Computed values

Task: estimate the DFT-r2SCAN result for Ag2BaGeS4 [I-42m, #121].
Answer: ρ 4.85 g/cm^3, energy relative to competing phases -33 meV atom⁻¹ and cohesive energy 3.87 eV per atom
As measured, it has a density of 4.898 g/cm³ (tetragonal, calculated from X-ray cell).

Q: What does DFT-r2SCAN give for Sr2PdTiO6 [C2/m]?
A: The ρ is 5.90 g/cm^3, the energy relative to competing phases is 4 meV atom⁻¹ and the cohesive energy is 5.48 eV per atom.

Task: estimate the DFT-r2SCAN result for SrTl2Cl4 [I4/mmm, #139].
Answer: ρ 5.18 g/cm^3, energy relative to competing phases 36 meV atom⁻¹ and cohesive energy 3.46 eV per atom

Q: What does DFT-PBEsol give for BaPd2H4 [I4/mmm]?
A: The ρ is 7.41 g/cm^3 and the Fermi-level density of states is 0.19 per eV per atom.

Task: estimate the DFT-r2SCAN result for SrTlPOS3 [Pnma, #62].
Answer: ρ 4.14 g/cm^3, energy relative to competing phases 53 meV atom⁻¹ and cohesive energy 4.15 eV per atom

Task: estimate the r²SCAN+rVV10 result for NbRbBr3Cl3 [R3, #146].
Answer: ρ 3.71 g/cm^3, energy relative to competing phases 15 meV atom⁻¹ and cohesive energy 3.54 eV per atom

Q: What does DFT-r2SCAN give for TaZrN2 [P6_3/mmc, #194]?
A: The ρ is 11.09 g/cm^3, the energy relative to competing phases is 138 meV atom⁻¹, the cohesive energy is 7.32 eV per atom and the Fermi-level density of states is 0.45 per eV per atom.

Q: What does HSE06+D3 give for Tl2Te [P63/mmc]?
A: The ρ is 8.52 g/cm^3 and the energy relative to competing phases is 54 meV atom⁻¹.

Task: estimate the DFT-r2SCAN result for InAu2Pr [Fm-3m, #225].
Answer: ρ 11.92 g/cm^3, energy relative to competing phases -30 meV atom⁻¹ and Fermi-level density of states 0.38 per eV per atom

Task: estimate the DFT-r2SCAN result for magnesium germanium phosphide [P-4m2, #115].
Answer: ρ 3.00 g/cm^3, energy relative to competing phases 72 meV atom⁻¹ and cohesive energy 3.42 eV per atom
When MgGeP2 (sphalerite, F-43m) is measured, the density is 2.92 g/cm³ (298 K, X-ray).

Task: estimate the vdW-DF3-opt2 result for CdBiSe2I [C2/m, #12].
Answer: ρ 6.91 g/cm^3 and energy relative to competing phases 8 meV atom⁻¹

Q: What does DFT-r2SCAN give for CaGeH [Cmcm]?
A: The ρ is 3.62 g/cm^3, the energy relative to competing phases is 45 meV atom⁻¹, the cohesive energy is 3.34 eV per atom and the Fermi-level density of states is 0.23 per eV per atom.

Task: estimate the DFT-r2SCAN result for InBiNa2S4 [P2/c, #13].
Answer: ρ 4.65 g/cm^3, energy relative to competing phases 55 meV atom⁻¹ and cohesive energy 3.27 eV per atom

Task: estimate the r²SCAN+rVV10 result for MgSc2S4 [P2/m].
Answer: ρ 2.88 g/cm^3 and cohesive energy 5.26 eV per atom

Q: What does DFT-r2SCAN give for LiZr2N3 [C2/m]?
A: The ρ is 5.45 g/cm^3, the energy relative to competing phases is 44 meV atom⁻¹ and the cohesive energy is 6.21 eV per atom.

Q: What does r²SCAN+rVV10 give for AlNi2Te2 [R-3m, #166]?
A: The ρ is 6.82 g/cm^3, the cohesive energy is 4.07 eV per atom and the Fermi-level density of states is 0.569 per eV per atom.

Q: What does DFT-r2SCAN give for ThPt2B2C [I4/mmm]?
A: The ρ is 13.63 g/cm^3, the energy relative to competing phases is 33 meV atom⁻¹, the cohesive energy is 6.93 eV per atom and the Fermi-level density of states is 0.42 per eV per atom.

Task: estimate the DFT-PBEsol result for ZnRa2Si [P6_3/mmc, #194].
Answer: ρ 6.09 g/cm^3 and Fermi-level density of states 0.67 per eV per atom

Q: What does r²SCAN+rVV10 give for LuHI [R-3m]?
A: The ρ is 7.78 g/cm^3, the energy relative to competing phases is -6 meV atom⁻¹, the cohesive energy is 3.88 eV per atom and the Fermi-level density of states is 0.09 per eV per atom.

Task: estimate the vdW-DF-cx result for LiTlO2 [I41/amd].
Answer: ρ 8.41 g/cm^3 and energy relative to competing phases 7 meV atom⁻¹

Task: estimate the DFT-r2SCAN result for Ga3Li2 [R-3m, #166].
Answer: ρ 4.62 g/cm^3, energy relative to competing phases 134 meV atom⁻¹, cohesive energy 2.53 eV per atom and Fermi-level density of states 0.27 per eV per atom

Q: What does DFT-r2SCAN give for ZnLa2Si3O10 [P-1, #2]?
A: The ρ is 5.22 g/cm^3, the energy relative to competing phases is 92 meV atom⁻¹ and the cohesive energy is 6.32 eV per atom.

Task: estimate the DFT-r2SCAN result for marcasite-type ruthenium diphosphide [Pnnm, #58].
Answer: ρ 6.19 g/cm^3, energy relative to competing phases -77 meV atom⁻¹ and cohesive energy 5.05 eV per atom
When RuP2 (Pnnm) is measured, the density is 6.256 g/cm³ (loellingite, 298 K).

Q: What does r²SCAN+rVV10 give for Cu4Na3Se4 [C2/m, #12]?
A: The ρ is 5.01 g/cm^3, the energy relative to competing phases is -34 meV atom⁻¹, the cohesive energy is 3.47 eV per atom and the Fermi-level density of states is 0.30 per eV per atom.